We ran transition-state theory with Eckart tunneling on PBE0-D3(BJ)//ωB97X-D3(BJ) on the gas-phase reaction Al(CH3)3 + B(OH)(OSiH3)2 → Al(OB(OSiH3)2)(CH3)2 + CH4 (second reactant: a molecular model of boron's hydroxyl; surface modeled: silica) (remark: not checked against measurements; overstated, as the saddle lies below the reactants) and found that its log10(k∞/cm³ molecule⁻¹ s⁻¹) at 100 °C is -12.6, its log10(k∞/cm³ molecule⁻¹ s⁻¹) at 200 °C is -13.1, its log10(k∞/cm³ molecule⁻¹ s⁻¹) at 300 °C is -13.5 and its log10(k∞/cm³ molecule⁻¹ s⁻¹) at 400 °C is -13.7.
When the reaction Si(nBu)(OH)3 → C4H11O3Si* + H* (by O-H scission, with the H going to the surface's N; Si(nBu)(OH)3 = butyltrihydroxysilane) on bare TiN(100) slab (1.16 nm² periodic slab model) is calculated with optB88-vdW//r2SCAN+rVV10 (remark: not checked against measurements), the reaction energy before product desorption, relative to the separated reactants is -1.92 eV.
When the reaction OH* + Hhfac → hfac* + H2O (Hhfac = hexafluoroacetylacetone (enol)) on non-crystalline SiO2 with 4.1 surface OH groups per square nanometer (1.45 nm² periodic slab model) is calculated with optB88-vdW//r2SCAN+rVV10 (remark: not checked against measurements; one patch of a glass that a learned potential made; the slab has a lower form), the reaction energy before product desorption, relative to the separated reactants is -0.56 eV, the overall reaction energy, separated reactants to separated products is -0.19 eV and the energy of desorption of the volatile product is 0.36 eV.
We ran optB88-vdW//rev-vdW-DF2 on the reaction (Cp)* → cyclo[CCHCHCHCH]* + H* on Ni/Si-terminated NiSi(010) (axes b < a < c) (remark: the same calculation in rev-vdW-DF2 missed its lab check; a much lower path may exist) and found that its forward activation barrier from the adsorbed reactant is 1.51 eV.
When a Ga atom (with a share of the trapped electrons; neighbours O at 1.87, 1.87 and 1.92 Å; nearest metal Zn at 2.33 Å; 3.32 Å from the defect) at interstitial H (charge -1; as a hydroxyl; nearest metals In at 2.6 Å, In at 2.6 Å, In at 3.2 Å, Ga at 3.3 Å and Zn at 3.7 Å) in amorphous In-Ga-Zn oxide (In:Ga:Zn = 3:1:1) is calculated with r2SCAN ΔSCF (remark: not checked against measurements; a learned potential made the glass; metals trap two of the electrons, and in HSE06 such forms are almost never as stable as charge +1; without the cell's charged background, about 0.2 eV higher per unit of positive charge), the Ga 2p XPS binding energy shift vs. the mean over Ga atoms in the defect-free film is -0.77 eV.
When the band of the scissor of NH2 bonded to Ge (one mode per cell) at the reacting site after the step NH3(g) → NH2* + H* (at the two atoms of one dimer (bare Ge and bare Ge)) on otherwise H-terminated Si(001)-2×1 (slab model with a cell area of 2.4 nm²) is calculated with r2SCAN+rVV10 (remark: the product may have lower forms), the ω_harm is 1549 1/cm and the harmonic freq. (deuterated, H → D) is 1143 1/cm.
We ran rev-vdW-DF2//r2SCAN+rVV10 on the reaction SiMe3* → SiMe2* + Me* (further dissociation; following SiMe3(NMe2) → SiMe3* + NMe2*; the grafted Si is bonded to one Ir of the surface) on clean Ir(111) (1.02 nm² simulation cell) (remark: not checked against measurements) and found that its ΔrE is 0.03 eV and its reaction energy for forming the product at the most favorable site found is -0.38 eV.
When a Zn atom (bonded to 4 O at 1.93 to 1.96 Å) in InGaZnO4 quenched into the amorphous state at 3 K ps⁻¹ (no defects, quench #1) is calculated with LAK on r2SCAN geometries (remark: such values missed their lab check; a learned potential made the glass; the sign means little, as η is near 1), the QCC C_Q for Zn-67 is -14.3 MHz.
We ran RPBE on rescaled rev-vdW-DF2 geometries on interstitial C in the Pd(100) subsurface (1.6 carbon atoms per nm², in the most stable of the sites lying up to 2.15 Å under the surface) (remark: the same calculation in rev-vdW-DF2 missed its lab check on pure metals) and found that its reaction energy for CH4(g) → C(absorbed) + 2 H2(g) (negative if exothermic) is 1.63 eV and its energy difference ΔE with respect to C at the surface adsorption site is 0.47 eV.
When the gas-phase dissociative electron attachment e⁻ + Zn(SiMe3) → Zn + SiMe3⁻ is calculated with ωB97M-V//ωB97X-D3(BJ) (remark: not checked against measurements), the thermodynamic threshold energy at 0 K is -0.32 eV.
When a free-standing (111) slab of monoclinic (P21/c) Hf0.5Zr0.5O2 with 5 cation layers (Hf planes alternating with Zr planes, H2O coverage: 1 per 49 Å² cell on each face) is calculated with r2SCAN+rVV10 (remark: not checked against measurements; sensitive to the arrangement of H), the size of the vacuum-level shift from one face to the other is 0.03 eV and the ionization energy shift with respect to the bare film (referenced to the bulk band edge, average of both faces) is -0.19 eV.
We ran r2SCAN-D4/SMD//B3LYP-D4 on Ge–O bond scission by H3PO4 in water for GeH(GeH3)2–OH (a cluster model of Ge) (associative attack at 1 molar etchant, with 3 more water molecules included explicitly) (remark: this method missed its lab check) and found that its G_rel of the reactant complex (RC) at 25 °C, with the infinitely separated reactants set to zero is 9.3 kJ/mol, its relative Gibbs energy of the intermediate adduct (25 °C, separated reactants taken as zero) is 12.6 kJ/mol and its relative free energy of the product complex (PC) at 25 °C, with the sum of the isolated reactants set to zero is -7.8 kJ/mol.
When SiH3 adsorbed on Si-terminated NiSi2(111) is calculated with rev-vdW-DF2, the net adsorbate charge (Bader partitioning of the electron density) is 0.10 e, the Δφ on adsorption at 1.15 nm² per adsorbate is -0.03 eV and the highest unscaled harmonic adsorbate frequency ω_max is 2141 1/cm.
When an F atom (bonded to Si; one of 2 alike) of intact adsorbed SiF2 on clean Ru(0001) (surface coverage 0.99 nm⁻²) is calculated with r2SCAN+rVV10, the bond distance R(F–Si) is 1.59 angstrom and the z coordinate relative to the highest non-hydrogen atom of the slab without adsorbate is 3.2 angstrom.
When atomic O adsorbed on bare InP(110) (coverage 0.68 per nm²) is calculated with r2SCAN+rVV10 (remark: this method missed its lab check), the adsorption energy, negative when adsorption is favourable is -4.54 eV and the ΔE_ads relative to ½ O2(g) is -1.71 eV.
We ran optB88-vdW//rev-vdW-DF2 on SiClF3 on Si-terminated TaSi2(10-12) (remark: the same calculation in rev-vdW-DF2 missed its lab check on binding energies) and found that its adsorption Gibbs free energy ΔG_ads(T, p) at T = 200 °C and p = 10 Pa, harmonic approximation is 0.79 eV, its adsorption Gibbs free energy ΔG_ads(T, p) at T = 300 °C and p = 10 Pa, harmonic approximation is 1.02 eV and its adsorption Gibbs free energy ΔG_ads(T, p) at T = 400 °C and p = 10 Pa, harmonic approximation is 1.24 eV.
We ran LAK on r2SCAN geometries on an O atom (bonded to 2 Ga and 1 Zn; 3.03 Å from the defect) at an O vacancy holding one H (charge +1; as H on metal; the missing O was bonded to 2 Ga and 2 Zn; nearest metals Ga at 1.9 Å, Zn at 2.0 Å, Zn at 2.3 Å, Ga at 2.4 Å and Ga at 3.2 Å) in amorphous gallium-zinc oxide (5:1 Ga:Zn) (remark: such values missed their lab check; a learned potential made the glass) and found that its ¹⁷O QCC (C_Q) is 3.32 MHz.
When a vacant Al site on the Al/Rh-terminated (110) facet of RhAl (structure type CsCl) (unreconstructed surface) is calculated with r2SCAN meta-GGA (remark: this method missed its lab check on pure metals' adatoms), the hopping barrier along [001] is 1.24 eV and the activation energy Q for [001] diffusion, formation plus migration, at exact stoichiometry and 300 °C is 3.10 eV.
We ran LAK on r2SCAN geometries on an O atom (bonded to 3 In and 1 Zn; 3.05 Å from the defect) at an O vacancy holding two H (charge +2; as one H on metal and a hydroxyl; the missing O was bonded to 1 In and 3 Zn; nearest metals Zn at 2.0 Å, Zn at 2.3 Å, Zn at 2.4 Å, In at 2.4 Å and Zn at 3.2 Å) in amorphous indium-zinc oxide (1:3 In:Zn) (remark: such values missed their lab check; a learned potential made the glass) and found that its ¹⁷O QCC (C_Q) is 2.64 MHz.
We ran transition-state theory on optB88-vdW//r2SCAN+rVV10 on the reaction Mo(CO)6 → Mo(CO)5* + CO* at a full inhibitor layer of butylphosphonic acid (bound by BuPO3H2 → PC4H10O3* + ½ H2; 5.9 per nm²) on clean Mo(110) (lateral cell area 1.54 nm², under 10 Pa of gas) (remark: not checked against measurements; a surface atom is drawn up, over an unknown barrier; from a constrained structure, not a true saddle; its electronic state is in doubt; the final products' energy is unknown; the inhibitors move aside, over an unknown barrier; with estimated vibrations) and found that its common logarithm of the net per-site reaction rate in s⁻¹ at 150 °C, competition from other reactions ignored is -86.4, its common logarithm of the net per-site reaction rate in s⁻¹ at 250 °C, competition from other reactions ignored is -70.6 and its common logarithm of the net per-site reaction rate in s⁻¹ at 350 °C, competition from other reactions ignored is -59.8.
When the recoil ejection of W from the surface of bare W(100) (kick along the outward normal to the W atom, which has 9 W-W bonds to the surface and is outermost, 0.80 nm² cell at 0 K, one trajectory after a recoil of 8.911 eV) is calculated with r2SCAN molecular dynamics, the increase in potential energy at t = 17.16 fs is 1.09 eV, the increase in potential energy at t = 37.05 fs is 2.86 eV, the increase in potential energy at t = 60.09 fs is 4.42 eV, the increase in potential energy at t = 82.45 fs is 5.46 eV, the increase in potential energy at t = 114.15 fs is 6.49 eV and the increase in potential energy at t = 150.06 fs is 7.25 eV.
We ran RPBE//rev-vdW-DF2 on the reaction Sc(acac)3* → Sc(acac)2* + acac* on Sc/Si-terminated ScSi(010) (axes c < a < b) (acac: acetylacetonate) (remark: the program warned about an electronic state) and found that its forward activation barrier from the adsorbed reactant is 0.71 eV and its Ea,app (from the gas-phase reactant) is -1.49 eV.
We ran r2SCAN meta-GGA on Ta solute at the Σ3 (112)[1-10] STGB in fcc Cu (1 solute atom per 0.63 nm²) (remark: only its sign was checked against measurements) and found that its free-surface minus interface segregation energy per solute atom (Rice-Wang, negative = embrittling), with the solute at its as-cleaved surface site is 0.72 eV and its ΔW_sep (solute at its as-cleaved surface site) is 0.18 J m-2.
When the removal of one surface atom as NH3(g) on H-covered AlN(10-10) at a coverage of 8.6 H atoms/nm², starting from the clean surface (in-plane supercell area: 0.93 nm2) is calculated with r2SCAN+rVV10 (remark: not checked against measurements; an upper bound), the energy required for removal at the least strongly held site found, any ligands being taken from the surface is 6.09 eV.
When trisilylamine adsorbed on fluorinated wurtzite ZnO(10-10), with 11.9 F per nm² (coverage 0.75 per nm², intact) is calculated with r2SCAN+rVV10 (remark: the surface is metastable, as it has a lower form; a bond of the surface opens), the surface distortion energy is 0.56 eV, the distortion energy of the adsorbate, E_dist,ads is 0.26 eV, the E_int between the deformed adsorbate and surface is -1.79 eV and the nonlocal dispersion contribution to the adsorption energy is -0.35 eV.
We ran r2SCAN-D4//ωB97X-D3(BJ) on the gas-phase dissociative ionization e⁻ + Zr(MeCp) → Zr⁺ + MeCp + 2 e⁻ (remark: not checked against measurements; a ground state's spin is unsure; an atom's spin-orbit lowering may be too small) and found that its thermodynamic threshold energy at 0 K is 10.55 eV.
When an O atom (neighbours Ga at 1.89 Å (which has 5 O), In at 2.16 Å (6 O), In at 2.26 Å (6 O), In at 2.33 Å (6 O)) in amorphous multicomponent oxide with In, Ga and Zn cations in a mole ratio of 10:1:1 (no defects, quench #3) is calculated with LAK ΔSCF on r2SCAN geometries (remark: not checked against measurements; a learned potential made the glass), the O 1s XPS binding energy shift vs. the mean over O atoms in the defect-free film is 0.10 eV.
We ran LC-ωPBE-D3(BJ)/SMD//B3LYP-D4 on HF attack on a SiF3-GeH3 cluster representing SiGe with Si–Ge bond rupture in aqueous medium (associative attack at 1 molar etchant, with 3 more water molecules included explicitly) (remark: this method missed its lab check) and found that its relative free energy of the product complex (PC) at 25 °C, with the sum of the isolated reactants set to zero is -78.8 kJ/mol.
When polar orthorhombic HfO2 (space group 29) with cation-site Cr at 18.8% and compensating O vacancies on 4.69% of the O sublattice (σ = 0, Hf26Cr6O61 SQS (one configuration), monodomain, direction 1 = longest axis, direction 3 = +P defined from the fluorite structure) is calculated with r2SCAN meta-GGA (remark: not checked against measurements), the substrate-clamped piezoelectric response d33,f along c is -6.63 pm/V.
When Al(iPr-amd)(C2H5) adsorbed on Al-terminated θ-CuAl2(001) (iPr-amd: N,N'-diisopropylacetamidinate) is calculated with rev-vdW-DF2, the net adsorbate charge (Bader partitioning of the electron density) is -1.14 e, the Δφ on adsorption at 1.83 nm² per adsorbate is -0.50 eV and the highest unscaled harmonic adsorbate frequency ω_max is 3055 1/cm.
We ran harmonic transition-state theory on RPBE//rev-vdW-DF2 on the reaction Rh(C2H4)2(acac)* → Rh(CH3C(O)CHC(CH2)O)(C2H4)2* + H* on Rh(211) (acac: acetylacetonate) and found that its log10 of the forward rate constant in s⁻¹ at 200 °C is 8.4, its log10 of the forward rate constant in s⁻¹ at 300 °C is 9.1, its log10 of the forward rate constant in s⁻¹ at 400 °C is 9.6, its 300 °C reverse rate constant per site at unit coverages, log10(k/s⁻¹) is -0.8 and its log10 of the reactive sticking coefficient at 300 °C is -10.0.
We ran transition-state theory on r2SCAN+rVV10 on MoF6 adsorbed on a full inhibitor layer of (dimethylamino)trimethylsilane (bound by SiMe3(NMe2) + H* → SiC3H9* + C2H7N; 2.7 per nm²), less one molecule per cell, on non-crystalline Al2O3 with 7.2 surface OH groups per square nanometer (lateral cell area 1.11 nm², under 10 Pa of gas) (remark: not checked against measurements; one patch of a glass that a learned potential made; the slab has a lower form; with estimated vibrations) and found that its common logarithm of the fraction of sites occupied by the intact molecule at equilibrium at 400 °C, disregarding reactions is -6.2.